1. PdNiLaAs₂ [F222]: MS-PBEl calculated band gap 0.00 eV
2. HfWSi₂ [P2₁/m]: HSE12s calculated band gap 0.00 eV
3. AlIrS [Pmn2₁]: HSE calculated band gap 1.26 eV
4. AuSrO₂ [R3̄m]: HSE03 (remark: doubtful: the cell isn't fully relaxed) calculated band gap 0.00 eV
5. Ga₄PAs₂Sb [R3m], using the In₄PAs₂Sb cell parameters: HSE calculated band gap 0.00 eV
6. TiPb₂SiO₆ [P4/mmm]: GGA-PBEsol calculated band gap 0.94 eV
7. AlGaCu₂Se₄ [I4̄]: PBEsol+U calculated band gap 0.97 eV; vs observed: CuAl0.5Ga0.5Se2 (alloy): band gap = 2.21 eV (single crystal, 10 K, from A exciton series, wavelength-modulated reflectivity)
8. ordered HfS₁.₂₅Te₀.₇₅ [P3m1]: HSE calculated band gap 0.00 eV
9. Al₂CuAuO₄ [P6̄m2], at 4 gigapascals: HSE calculated band gap 2.28 eV
10. ZnCaBaCs₂Se₄ [Cm], (010) plane strained biaxially by +2%: DD-r²SCANH calculated band gap 3.44 eV
11. BeKSb [P6₃/mmc]: HSE calculated band gap 1.42 eV
12. Na₃H₂F [P3̄m1]: HSE calculated band gap 4.79 eV
13. ScAs₃Se₄Te₂ [Cm], using the ScSb₃Se₄Te₂ cell parameters: HSE06+D3(BJ) calculated band gap 0.94 eV
14. AuLiRh₆Pt₄ [I4/mmm]: TM calculated band gap 0.00 eV
15. AgMo₄ [I4/m]: r²SCAN+SOC calculated band gap 0.00 eV
16. IrRhAl4 [C2/m]: PBEsol+DMFT calculated band gap 0.00 eV